At the HSE06 hybrid DFT level, tantalum incorporated on the scandium sublattice in tetragonal scandium platinum silicide (ScPt₂Si₂) (P4/nmm, #129) (1/8 substitution) shows an electronic density of states near the Fermi level (within about 0.4 eV) of 0.294 states/eV per atom.